Relaxed structures from a DFT study of the ligand transfer F* + BCl3 → Cl* + BFCl2, which hands Cl to a top Mg atom (originally bonded to 5 F; already with 1 Cl in place of as many F) on MgF2(110)

They can include metastable forms and reference structures, such as a clean host or a free molecule. Learned potentials proposed many of the starting structures, and made any amorphous part.

A slab (ClF95Mg48), relaxed in r2SCAN+rVV10 with the first 40 atoms held:
144
Lattice="13.0206 0 0 6.5103 12.1487 0 0 0 25" pbc="T T F"
F 0.002 -0.001 6
F 6.512 -0.001 6
F 6.512 3.036 6
F 13.023 3.036 6
F 6.512 6.074 6
F 13.022 6.073 6
F 6.512 9.111 6
F 13.022 9.111 6
Mg 6.51 1.518 7.135
Mg 13.02 1.518 7.135
Mg 6.51 4.555 7.135
Mg 13.02 4.555 7.135
Mg 6.51 7.592 7.135
Mg 13.02 7.592 7.135
Mg 6.51 10.629 7.135
Mg 13.02 10.629 7.135
F 2.028 1.517 7.167
F 4.482 1.518 7.162
F 8.538 1.517 7.167
F 10.992 1.518 7.162
F 4.481 4.555 7.162
F 8.538 4.554 7.167
F 10.992 4.554 7.162
F 15.048 4.555 7.167
F 4.481 7.592 7.162
F 8.538 7.591 7.167
F 10.992 7.591 7.162
F 15.048 7.592 7.167
F 8.538 10.629 7.167
F 10.992 10.629 7.162
F 15.048 10.629 7.167
F 17.503 10.629 7.162
Mg 3.255 -0.001 7.346
Mg 9.765 -0.001 7.346
Mg 3.255 3.036 7.346
Mg 9.765 3.036 7.346
Mg 3.255 6.074 7.346
Mg 9.765 6.073 7.346
Mg 9.765 9.11 7.346
Mg 16.275 9.111 7.346
F 6.497 3.037 8.545
F 6.493 6.075 8.548
F 13.003 9.11 8.548
F 13.008 12.147 8.545
F 13.01 0 8.558
F 13.01 3.035 8.558
F 13.006 6.07 8.55
F 6.496 9.115 8.55
F 3.288 0.004 9.269
F 9.803 0 9.257
F 3.288 3.031 9.269
F 9.803 3.036 9.257
F 3.282 6.067 9.257
F 9.803 6.072 9.255
F 9.792 9.117 9.257
F 16.313 9.112 9.255
Mg 0.03 0.005 10.549
F 1.322 1.517 10.498
F 7.826 1.518 10.477
Mg 9.781 1.518 10.531
Mg 6.539 3.041 10.519
Mg 13.051 3.03 10.549
Mg 3.263 4.552 10.539
F 7.825 4.566 10.473
Mg 9.78 4.556 10.529
F 14.329 4.555 10.505
Mg 6.525 6.077 10.53
Mg 13.035 6.071 10.532
F 7.819 7.596 10.487
Mg 9.773 7.593 10.522
F 14.329 7.588 10.487
Mg 16.283 7.591 10.522
Mg 6.524 9.113 10.532
Mg 13.036 9.107 10.53
F 7.819 10.629 10.505
Mg 9.773 10.632 10.54
F 14.335 10.618 10.474
Mg 16.29 10.628 10.529
Mg 13.049 12.143 10.519
Mg 3.278 1.518 10.563
F 5.236 1.518 10.574
F 11.741 1.518 10.591
F 11.739 4.542 10.585
F 5.224 4.551 10.574
F 5.222 7.595 10.562
F 11.732 7.59 10.562
F 11.734 10.633 10.573
F 18.25 10.642 10.586
F 3.2 3.047 11.836
F 9.718 3.04 11.798
F 9.732 6.079 11.796
F 16.254 6.083 11.798
F 9.743 9.101 11.798
F 16.242 9.105 11.796
F 9.711 12.137 11.837
F 16.229 12.144 11.798
F 6.661 3.07 12.491
F 6.604 6.087 12.511
F 13.101 6.072 12.513
F 6.592 9.112 12.513
F 13.115 9.097 12.511
F 13.171 12.114 12.491
F 0.139 0.042 12.552
F 13.161 2.994 12.552
F 4.597 1.519 13.508
F 10.981 1.518 13.743
Mg 9.791 3.049 13.708
Mg 3.453 3.098 13.749
Mg 9.791 6.074 13.707
Mg 16.283 6.098 13.708
Mg 9.772 9.086 13.708
Mg 16.3 9.11 13.707
Mg 16.304 12.135 13.708
F 11.024 4.576 13.758
F 4.566 4.654 13.804
F 11.077 10.528 13.803
F 17.534 10.607 13.758
Mg 9.966 12.086 13.75
Mg 6.561 1.518 13.861
Mg 6.569 4.576 13.923
Mg 13.06 4.551 13.924
F 4.514 7.6 13.858
Mg 6.538 7.597 13.932
F 8.565 7.579 13.937
F 11.024 7.584 13.858
Mg 13.048 7.586 13.932
F 15.075 7.604 13.936
Mg 6.55 10.633 13.924
Mg 13.079 10.607 13.922
F 8.567 1.517 13.992
Mg 12.927 1.518 13.992
F 8.579 4.551 13.994
F 15.113 4.552 13.952
F 8.602 10.633 13.952
F 15.089 10.634 13.994
F 6.359 0.01 15.005
Cl 2.238 1.517 15.048
F 6.364 3.025 15.005
F 12.745 3.07 15.068
F 6.534 6.082 15.071
F 13.025 6.065 15.061
F 6.516 9.119 15.061
F 13.044 9.101 15.071
F 19.254 12.115 15.068

A slab (BCl4F95Mg48), relaxed in r2SCAN+rVV10 with the first 40 atoms held:
148
Lattice="13.0206 0 0 6.5103 12.1487 0 0 0 25" pbc="T T F"
F 0.002 -0.001 6
F 6.512 -0.001 6
F 6.512 3.036 6
F 13.023 3.036 6
F 6.512 6.074 6
F 13.022 6.073 6
F 6.512 9.111 6
F 13.022 9.111 6
Mg 6.51 1.518 7.135
Mg 13.02 1.518 7.135
Mg 6.51 4.555 7.135
Mg 13.02 4.555 7.135
Mg 6.51 7.592 7.135
Mg 13.02 7.592 7.135
Mg 6.51 10.629 7.135
Mg 13.02 10.629 7.135
F 2.028 1.517 7.167
F 4.482 1.518 7.162
F 8.538 1.517 7.167
F 10.992 1.518 7.162
F 4.481 4.555 7.162
F 8.538 4.554 7.167
F 10.992 4.554 7.162
F 15.048 4.555 7.167
F 4.481 7.592 7.162
F 8.538 7.591 7.167
F 10.992 7.591 7.162
F 15.048 7.592 7.167
F 8.538 10.629 7.167
F 10.992 10.629 7.162
F 15.048 10.629 7.167
F 17.503 10.629 7.162
Mg 3.255 -0.001 7.346
Mg 9.765 -0.001 7.346
Mg 3.255 3.036 7.346
Mg 9.765 3.036 7.346
Mg 3.255 6.074 7.346
Mg 9.765 6.073 7.346
Mg 9.765 9.11 7.346
Mg 16.275 9.111 7.346
F 6.492 -0.001 8.538
F 6.498 3.044 8.535
F 13.003 6.068 8.547
F 6.498 9.108 8.545
F 13.001 9.109 8.543
F 13.008 0 8.554
F 13.009 3.035 8.556
F 6.493 6.075 8.556
F 3.289 0.013 9.272
F 9.809 0.003 9.251
F 3.3 3.042 9.285
F 9.793 3.04 9.257
F 3.301 6.053 9.269
F 9.79 6.074 9.255
F 9.782 9.118 9.258
F 16.329 9.099 9.25
Mg 0.03 0.012 10.542
F 1.322 1.52 10.497
F 7.827 1.505 10.45
Mg 9.78 1.518 10.532
Mg 6.539 3.027 10.487
Mg 13.052 3.034 10.548
F 7.818 4.574 10.496
Mg 9.78 4.558 10.526
F 14.331 4.552 10.51
Mg 6.525 6.079 10.537
Mg 13.038 6.069 10.527
F 7.815 7.591 10.505
Mg 9.776 7.597 10.518
F 14.327 7.586 10.473
Mg 16.283 7.58 10.535
Mg 6.53 9.125 10.509
Mg 13.039 9.104 10.522
F 7.823 10.639 10.487
Mg 9.775 10.637 10.54
F 14.333 10.618 10.452
Mg 16.289 10.629 10.512
Mg 13.045 12.135 10.508
Mg 3.277 1.529 10.585
F 5.238 1.512 10.567
F 11.739 1.522 10.585
Mg 3.265 4.544 10.6
F 11.735 4.544 10.575
F 5.24 4.555 10.615
F 5.236 7.593 10.601
F 11.73 7.589 10.554
F 11.732 10.624 10.563
F 18.254 10.644 10.575
F 9.699 3.048 11.795
F 9.729 6.086 11.794
F 16.234 6.092 11.82
F 9.727 9.097 11.805
F 16.223 9.122 11.767
F 9.733 12.135 11.842
F 16.23 12.14 11.786
F 3.212 3.022 11.894
F 6.698 3.003 12.441
F 0.143 0.047 12.544
F 13.147 3.001 12.542
F 13.079 6.071 12.503
F 13.11 9.097 12.5
F 6.652 9.155 12.483
F 13.157 12.092 12.481
F 6.661 6.098 12.607
F 4.618 1.531 13.591
F 4.632 4.65 13.623
F 10.986 1.535 13.694
Mg 9.781 3.046 13.708
Mg 9.828 6.076 13.697
F 4.565 7.641 13.687
Mg 9.764 9.085 13.718
Mg 16.296 9.11 13.672
F 17.552 10.586 13.706
Mg 16.344 12.124 13.698
Mg 6.591 1.454 13.848
Mg 6.586 4.462 13.782
F 11.018 4.563 13.756
Mg 3.276 6.106 13.767
F 11.018 7.597 13.848
Mg 6.53 7.694 13.83
F 11.078 10.519 13.809
Mg 9.983 12.087 13.751
Mg 3.471 3.123 13.878
Mg 13.077 4.549 13.92
F 15.116 4.548 13.926
Mg 13.063 7.58 13.918
F 15.075 7.626 13.873
Mg 13.089 10.582 13.92
Mg 6.556 10.674 13.916
F 8.591 1.485 13.969
Mg 12.918 1.533 13.978
F 8.569 4.588 13.977
F 8.543 7.549 13.991
F 8.601 10.628 13.956
F 15.105 10.638 13.982
Cl 2.176 1.447 15.011
F 6.544 2.989 14.951
F 13.002 6.066 15.045
F 6.515 9.137 15.032
F 12.895 12.122 15.011
F 12.739 3.075 15.065
F 13.049 9.084 15.066
F 19.162 12.13 15.053
F 3.61 6.297 15.75
Cl 6.337 5.986 15.794
Cl 4.135 3.833 16.553
B 4.471 5.624 16.627
Cl 4.525 6.329 18.249

A slab (BCl4F95Mg48), relaxed in r2SCAN+rVV10 with the first 40 atoms held:
148
Lattice="13.0206 0 0 6.5103 12.1487 0 0 0 25" pbc="T T F"
F 0.002 -0.001 6
F 6.512 -0.001 6
F 6.512 3.036 6
F 13.023 3.036 6
F 6.512 6.074 6
F 13.022 6.073 6
F 6.512 9.111 6
F 13.022 9.111 6
Mg 6.51 1.518 7.135
Mg 13.02 1.518 7.135
Mg 6.51 4.555 7.135
Mg 13.02 4.555 7.135
Mg 6.51 7.592 7.135
Mg 13.02 7.592 7.135
Mg 6.51 10.629 7.135
Mg 13.02 10.629 7.135
F 2.028 1.517 7.167
F 4.482 1.518 7.162
F 8.538 1.517 7.167
F 10.992 1.518 7.162
F 4.481 4.555 7.162
F 8.538 4.554 7.167
F 10.992 4.554 7.162
F 15.048 4.555 7.167
F 4.481 7.592 7.162
F 8.538 7.591 7.167
F 10.992 7.591 7.162
F 15.048 7.592 7.167
F 8.538 10.629 7.167
F 10.992 10.629 7.162
F 15.048 10.629 7.167
F 17.503 10.629 7.162
Mg 3.255 -0.001 7.346
Mg 9.765 -0.001 7.346
Mg 3.255 3.036 7.346
Mg 9.765 3.036 7.346
Mg 3.255 6.074 7.346
Mg 9.765 6.073 7.346
Mg 9.765 9.11 7.346
Mg 16.275 9.111 7.346
F 6.496 0 8.54
F 6.497 3.037 8.542
F 6.493 6.076 8.546
F 13.009 6.062 8.544
F 6.497 9.115 8.548
F 13.004 9.106 8.541
F 13.016 0.008 8.554
F 13.014 3.035 8.565
F 16.312 9.108 9.25
F 3.27 0.006 9.269
F 9.811 0.017 9.258
F 3.269 3.031 9.269
F 9.81 3.035 9.269
F 3.265 6.065 9.257
F 9.807 6.064 9.262
F 9.786 9.112 9.258
F 1.314 1.529 10.534
F 7.82 1.52 10.488
Mg 6.534 3.043 10.514
F 14.32 4.548 10.538
Mg 3.26 4.553 10.538
F 7.819 4.569 10.477
Mg 6.522 6.075 10.529
Mg 13.028 6.08 10.507
F 7.819 7.592 10.489
Mg 9.772 7.589 10.529
F 11.732 7.596 10.544
F 14.327 7.591 10.479
Mg 16.282 7.591 10.522
Mg 6.524 9.106 10.53
Mg 13.033 9.114 10.519
F 7.821 10.622 10.495
Mg 9.772 10.627 10.54
F 11.728 10.633 10.549
F 14.331 10.619 10.458
Mg 16.289 10.629 10.513
Mg 6.541 12.143 10.53
Mg 13.046 12.144 10.511
Mg 3.276 1.515 10.561
F 5.228 1.518 10.559
Mg 9.777 1.527 10.575
F 11.751 1.522 10.619
Mg 13.042 3.032 10.552
F 11.745 4.537 10.606
F 5.216 4.555 10.553
Mg 9.773 4.553 10.557
F 5.219 7.592 10.553
F 18.254 10.637 10.571
F 3.211 3.047 11.834
F 9.709 3.062 11.832
F 9.753 6.089 11.813
F 16.253 6.08 11.801
F 9.751 9.101 11.807
F 16.248 9.108 11.783
F 9.711 12.134 11.839
F 16.225 12.112 11.785
F 0.181 0.001 12.525
F 6.597 3.078 12.478
F 6.585 6.09 12.507
F 13.086 6.103 12.477
F 6.598 9.104 12.512
F 13.101 9.114 12.499
F 13.113 12.101 12.476
F 13.168 3.008 12.661
F 4.573 1.508 13.55
F 11.03 1.511 13.527
Mg 3.473 3.109 13.739
Mg 9.804 6.058 13.737
Mg 16.28 6.112 13.715
Mg 9.783 9.075 13.721
Mg 16.311 9.124 13.693
F 17.55 10.606 13.734
Mg 16.325 12.144 13.704
Mg 6.555 1.515 13.837
F 8.537 1.469 13.826
Mg 9.772 3.021 13.8
F 11.066 4.565 13.754
Mg 13.067 4.632 13.839
F 4.558 4.671 13.829
F 11.072 10.529 13.822
Mg 9.951 12.078 13.753
Mg 12.916 1.442 13.888
F 15.1 4.542 13.927
Mg 6.575 4.577 13.922
F 8.576 4.564 13.944
F 4.516 7.607 13.863
Mg 6.544 7.586 13.936
F 8.575 7.573 13.938
F 11.042 7.573 13.883
Mg 13.064 7.632 13.909
F 15.082 7.63 13.885
Mg 6.552 10.604 13.924
Mg 13.086 10.627 13.921
F 8.601 10.627 13.969
F 15.1 10.642 13.98
F 6.368 0.023 15.001
Cl 2.143 1.561 14.975
F 6.375 3.017 14.988
F 13.178 6.092 14.999
F 19.212 12.118 15.03
F 6.537 6.077 15.072
F 6.521 9.106 15.066
F 13.059 9.121 15.066
F 12.563 3.083 15.259
Cl 10.109 2.358 16.199
B 11.838 3.106 16.596
Cl 11.589 4.81 17.111
Cl 12.74 2.06 17.726

A slab (BCl4F95Mg48), relaxed in r2SCAN+rVV10 with the first 40 atoms held:
148
Lattice="13.0206 0 0 6.5103 12.1487 0 0 0 25" pbc="T T F"
F 0.002 -0.001 6
F 6.512 -0.001 6
F 6.512 3.036 6
F 13.023 3.036 6
F 6.512 6.074 6
F 13.022 6.073 6
F 6.512 9.111 6
F 13.022 9.111 6
Mg 6.51 1.518 7.135
Mg 13.02 1.518 7.135
Mg 6.51 4.555 7.135
Mg 13.02 4.555 7.135
Mg 6.51 7.592 7.135
Mg 13.02 7.592 7.135
Mg 6.51 10.629 7.135
Mg 13.02 10.629 7.135
F 2.028 1.517 7.167
F 4.482 1.518 7.162
F 8.538 1.517 7.167
F 10.992 1.518 7.162
F 4.481 4.555 7.162
F 8.538 4.554 7.167
F 10.992 4.554 7.162
F 15.048 4.555 7.167
F 4.481 7.592 7.162
F 8.538 7.591 7.167
F 10.992 7.591 7.162
F 15.048 7.592 7.167
F 8.538 10.629 7.167
F 10.992 10.629 7.162
F 15.048 10.629 7.167
F 17.503 10.629 7.162
Mg 3.255 -0.001 7.346
Mg 9.765 -0.001 7.346
Mg 3.255 3.036 7.346
Mg 9.765 3.036 7.346
Mg 3.255 6.074 7.346
Mg 9.765 6.073 7.346
Mg 9.765 9.11 7.346
Mg 16.275 9.111 7.346
F 6.503 0 8.541
F 6.501 3.037 8.544
F 6.499 6.074 8.547
F 6.499 9.113 8.547
F 13.003 9.101 8.539
F 13.016 0.002 8.551
F 13.013 3.042 8.551
F 13.01 6.069 8.558
F 3.277 0.003 9.267
F 9.794 0.008 9.252
F 3.27 3.043 9.272
F 9.804 3.039 9.26
F 3.256 6.068 9.27
F 9.803 6.073 9.257
F 9.793 9.114 9.26
F 16.29 9.092 9.254
Mg 6.537 0.002 10.515
F 1.319 1.511 10.492
F 7.825 1.528 10.486
Mg 9.779 1.522 10.539
Mg 6.532 3.044 10.52
Mg 13.046 3.02 10.522
F 7.824 4.566 10.48
Mg 9.775 4.558 10.53
Mg 6.518 6.076 10.53
Mg 13.026 6.068 10.539
F 7.818 7.597 10.494
Mg 9.767 7.595 10.525
F 14.309 7.583 10.546
Mg 6.513 9.109 10.527
Mg 13.021 9.119 10.5
F 7.819 10.619 10.505
Mg 9.77 10.632 10.542
F 11.726 10.647 10.538
F 14.326 10.619 10.467
Mg 16.286 10.628 10.508
Mg 6.539 12.145 10.537
Mg 3.276 1.518 10.557
F 5.232 1.519 10.56
F 11.739 1.51 10.57
F 11.739 4.543 10.592
Mg 3.261 4.558 10.57
F 5.222 4.55 10.561
F 14.316 4.561 10.55
F 5.219 7.589 10.552
F 11.73 7.58 10.566
Mg 16.277 7.58 10.567
F 18.248 10.644 10.555
F 3.209 3.028 11.838
F 9.744 3.054 11.812
F 3.254 6.064 11.841
F 9.743 6.082 11.802
F 9.774 9.099 11.813
F 16.268 9.138 11.776
F 9.714 12.136 11.837
F 16.215 12.139 11.783
F 0.131 0.017 12.536
F 13.126 2.96 12.512
F 6.632 3.069 12.491
F 6.606 6.082 12.506
F 6.575 9.113 12.504
F 13.001 9.149 12.466
F 13.148 12.128 12.489
F 13.009 6.051 12.597
F 4.585 1.51 13.548
F 14.995 7.641 13.625
F 10.968 1.484 13.687
Mg 9.822 3.049 13.73
Mg 9.729 6.078 13.71
Mg 9.775 9.091 13.729
Mg 16.281 9.106 13.691
Mg 16.274 12.124 13.694
Mg 3.448 3.103 13.755
Mg 13.059 4.462 13.842
F 11.031 4.641 13.827
F 4.547 4.654 13.823
Mg 16.253 6.114 13.82
F 4.501 7.623 13.816
Mg 13.037 7.659 13.8
F 17.513 10.607 13.763
Mg 9.931 12.093 13.756
Mg 6.557 1.531 13.871
F 15.053 4.517 13.855
Mg 6.547 4.576 13.926
F 11.032 7.548 13.934
Mg 6.51 7.597 13.921
F 8.555 7.601 13.913
F 11.06 10.545 13.859
Mg 6.529 10.611 13.922
F 8.586 10.629 13.94
Mg 13.064 10.639 13.919
F 8.568 1.53 13.988
Mg 12.902 1.463 13.958
F 8.575 4.529 13.976
F 15.063 10.627 13.954
F 6.397 0.022 15.018
Cl 2.18 1.534 15.019
F 6.367 3.031 15.014
F 12.615 3.031 14.985
F 13.075 9.088 15.011
F 6.563 6.088 15.059
F 6.515 9.107 15.058
F 19.24 12.092 15.063
F 13.322 6.073 15.209
Cl 15.813 6.594 16.253
B 13.985 6.077 16.594
Cl 13.978 4.407 17.232
Cl 13.148 7.304 17.585

A slab (Cl2F94Mg48), relaxed in r2SCAN+rVV10 with the first 40 atoms held:
144
Lattice="13.0206 0 0 6.5103 12.1487 0 0 0 25" pbc="T T F"
F 0.002 -0.001 6
F 6.512 -0.001 6
F 6.512 3.036 6
F 13.023 3.036 6
F 6.512 6.074 6
F 13.022 6.073 6
F 6.512 9.111 6
F 13.022 9.111 6
Mg 6.51 1.518 7.135
Mg 13.02 1.518 7.135
Mg 6.51 4.555 7.135
Mg 13.02 4.555 7.135
Mg 6.51 7.592 7.135
Mg 13.02 7.592 7.135
Mg 6.51 10.629 7.135
Mg 13.02 10.629 7.135
F 2.028 1.517 7.167
F 4.482 1.518 7.162
F 8.538 1.517 7.167
F 10.992 1.518 7.162
F 4.481 4.555 7.162
F 8.538 4.554 7.167
F 10.992 4.554 7.162
F 15.048 4.555 7.167
F 4.481 7.592 7.162
F 8.538 7.591 7.167
F 10.992 7.591 7.162
F 15.048 7.592 7.167
F 8.538 10.629 7.167
F 10.992 10.629 7.162
F 15.048 10.629 7.167
F 17.503 10.629 7.162
Mg 3.255 -0.001 7.346
Mg 9.765 -0.001 7.346
Mg 3.255 3.036 7.346
Mg 9.765 3.036 7.346
Mg 3.255 6.074 7.346
Mg 9.765 6.073 7.346
Mg 9.765 9.11 7.346
Mg 16.275 9.111 7.346
F 13.011 0.01 8.536
F 6.509 3.031 8.539
F 6.508 6.074 8.538
F 13.007 6.054 8.531
F 6.502 9.119 8.541
F 13.011 9.12 8.544
F 13.008 12.146 8.544
F 13.01 3.031 8.558
F 3.256 0.018 9.275
F 9.818 3.033 9.258
F 3.241 3.054 9.295
F 3.247 6.036 9.277
F 9.809 6.069 9.258
F 9.78 9.125 9.258
F 16.296 9.113 9.252
F 16.316 12.145 9.26
Mg 6.519 0.003 10.522
F 7.828 1.505 10.472
Mg 9.772 1.511 10.523
Mg 6.528 3.037 10.51
Mg 13.036 3.024 10.522
F 5.23 4.548 10.544
F 7.834 4.555 10.47
Mg 9.778 4.558 10.526
Mg 6.522 6.071 10.513
Mg 13.029 6.104 10.471
F 5.223 7.591 10.528
F 7.83 7.593 10.468
Mg 9.773 7.599 10.529
F 11.721 7.617 10.491
F 14.313 7.612 10.465
Mg 16.277 7.582 10.526
Mg 6.521 9.093 10.519
Mg 13.028 9.125 10.532
F 7.816 10.616 10.488
Mg 9.769 10.638 10.543
F 14.328 10.641 10.504
Mg 16.282 10.624 10.533
F 18.241 10.619 10.536
Mg 6.525 12.118 10.48
F 1.284 1.509 10.562
Mg 3.266 1.534 10.578
F 5.226 1.516 10.555
F 11.741 1.507 10.598
F 11.745 4.536 10.595
F 14.294 4.546 10.604
F 11.723 10.641 10.555
Mg 3.265 4.555 10.691
F 9.771 0.01 11.821
F 9.758 3.029 11.796
F 9.797 6.069 11.813
F 16.229 6.168 11.839
F 9.755 9.11 11.814
F 16.232 9.115 11.786
F 3.212 2.961 11.893
F 9.709 12.141 11.852
F 12.94 6.211 12.423
F 6.711 3.006 12.464
F 6.693 6.119 12.465
F 6.58 9.091 12.501
F 13.056 9.121 12.524
F 6.568 12.054 12.464
F 13.077 12.128 12.502
F 12.96 2.951 12.669
F 4.65 4.64 13.314
F 14.976 4.561 13.485
Mg 13.064 4.699 13.609
Mg 12.865 1.306 13.746
F 4.511 1.545 13.745
Mg 9.684 3.033 13.693
Mg 9.811 6.075 13.731
Mg 9.759 9.107 13.73
Mg 16.263 9.061 13.694
Mg 16.27 12.104 13.739
Mg 6.541 4.577 13.843
F 4.519 7.612 13.845
F 17.497 10.571 13.77
Mg 9.867 12.138 13.772
Mg 6.512 1.518 13.879
F 8.54 1.476 13.948
F 10.96 1.567 13.927
Mg 3.466 3.254 13.936
F 11.054 4.475 13.883
F 8.582 4.577 13.939
Mg 3.304 6.039 13.867
Mg 6.531 7.559 13.917
F 8.575 7.583 13.929
F 11.018 7.6 13.917
F 15.041 7.58 13.94
Mg 6.505 10.531 13.918
F 11.018 10.591 13.879
Mg 13.038 10.626 13.94
F 8.547 10.653 13.949
Mg 13.044 7.622 13.963
F 15.054 10.607 13.959
Cl 1.916 1.638 14.896
F 6.435 0.016 15.04
F 6.432 3.058 14.97
F 6.542 6.045 15.022
F 12.988 5.984 14.965
F 19.177 12.063 14.998
F 6.542 9.063 15.075
F 13.009 9.124 15.098
Cl 3.443 4.76 15.913

A slab (BCl4F95Mg48), relaxed in r2SCAN+rVV10 with the first 40 atoms held:
148
Lattice="13.0206 0 0 6.5103 12.1487 0 0 0 25" pbc="T T F"
F 0.002 -0.001 6
F 6.512 -0.001 6
F 6.512 3.036 6
F 13.023 3.036 6
F 6.512 6.074 6
F 13.022 6.073 6
F 6.512 9.111 6
F 13.022 9.111 6
Mg 6.51 1.518 7.135
Mg 13.02 1.518 7.135
Mg 6.51 4.555 7.135
Mg 13.02 4.555 7.135
Mg 6.51 7.592 7.135
Mg 13.02 7.592 7.135
Mg 6.51 10.629 7.135
Mg 13.02 10.629 7.135
F 2.028 1.517 7.167
F 4.482 1.518 7.162
F 8.538 1.517 7.167
F 10.992 1.518 7.162
F 4.481 4.555 7.162
F 8.538 4.554 7.167
F 10.992 4.554 7.162
F 15.048 4.555 7.167
F 4.481 7.592 7.162
F 8.538 7.591 7.167
F 10.992 7.591 7.162
F 15.048 7.592 7.167
F 8.538 10.629 7.167
F 10.992 10.629 7.162
F 15.048 10.629 7.167
F 17.503 10.629 7.162
Mg 3.255 -0.001 7.346
Mg 9.765 -0.001 7.346
Mg 3.255 3.036 7.346
Mg 9.765 3.036 7.346
Mg 3.255 6.074 7.346
Mg 9.765 6.073 7.346
Mg 9.765 9.11 7.346
Mg 16.275 9.111 7.346
F 6.496 0 8.539
F 6.498 3.042 8.543
F 13.006 6.069 8.548
F 6.497 9.11 8.549
F 13.003 9.109 8.544
F 13.011 0 8.552
F 13.01 3.035 8.555
F 6.494 6.075 8.561
F 3.287 0.007 9.266
F 9.803 0.002 9.252
F 3.295 3.042 9.275
F 9.792 3.04 9.256
F 3.289 6.061 9.267
F 9.791 6.073 9.255
F 9.781 9.113 9.255
F 16.321 9.101 9.253
Mg 0.03 0.009 10.539
F 1.321 1.52 10.492
F 7.825 1.514 10.47
Mg 9.78 1.519 10.527
Mg 6.537 3.036 10.509
Mg 13.049 3.033 10.544
F 7.82 4.572 10.502
Mg 9.779 4.558 10.528
F 14.328 4.555 10.512
Mg 13.034 6.07 10.529
F 7.815 7.591 10.514
Mg 9.773 7.593 10.522
F 14.326 7.586 10.488
Mg 16.282 7.582 10.54
Mg 6.524 9.118 10.522
Mg 13.036 9.105 10.525
F 7.82 10.633 10.497
Mg 9.773 10.632 10.533
F 14.333 10.617 10.461
Mg 16.289 10.628 10.515
Mg 13.047 12.138 10.51
Mg 3.277 1.522 10.562
F 5.236 1.514 10.569
F 11.739 1.519 10.58
F 11.736 4.543 10.574
Mg 3.262 4.553 10.574
F 5.23 4.554 10.605
Mg 6.523 6.077 10.556
F 5.228 7.592 10.591
F 11.73 7.589 10.551
F 11.732 10.63 10.561
F 18.251 10.646 10.575
F 9.72 3.041 11.792
F 9.74 6.08 11.797
F 16.248 6.084 11.827
F 9.749 9.102 11.795
F 16.235 9.121 11.777
F 9.718 12.134 11.827
F 16.227 12.144 11.788
F 3.2 3.028 11.851
F 0.14 0.056 12.541
F 6.671 3.035 12.476
F 13.139 2.999 12.544
F 13.072 6.07 12.509
F 6.608 9.142 12.497
F 13.097 9.097 12.505
F 13.164 12.096 12.483
F 6.62 6.091 12.599
F 4.599 1.512 13.531
F 10.98 1.526 13.725
Mg 9.789 3.047 13.701
F 4.593 4.636 13.723
Mg 9.789 6.074 13.707
Mg 9.775 9.086 13.705
Mg 16.3 9.115 13.682
F 17.538 10.609 13.726
Mg 9.969 12.078 13.735
Mg 16.313 12.133 13.698
Mg 6.568 1.475 13.843
Mg 3.45 3.097 13.783
F 11.016 4.576 13.781
Mg 16.288 6.1 13.774
F 4.538 7.63 13.775
F 11.079 10.523 13.809
Mg 6.569 4.502 13.883
F 15.107 4.53 13.919
Mg 13.067 4.553 13.918
F 8.553 7.583 13.917
F 11.019 7.581 13.874
Mg 13.055 7.581 13.923
F 15.069 7.627 13.872
Mg 6.532 7.672 13.9
F 8.602 10.631 13.934
Mg 13.083 10.589 13.921
Mg 6.551 10.673 13.904
F 8.571 1.506 13.978
Mg 12.919 1.533 13.981
F 8.567 4.548 13.953
F 15.093 10.637 13.987
Cl 2.205 1.472 15.017
F 6.402 2.971 14.989
F 6.517 9.173 15.046
F 12.882 12.135 15.007
F 12.752 3.076 15.07
F 13.059 6.065 15.06
F 13.049 9.088 15.072
F 19.21 12.133 15.058
Cl 6.503 6.069 15.733
F 3.376 6.223 15.86
Cl 3.987 3.853 16.861
B 3.91 5.587 16.929
Cl 4.174 6.501 18.364
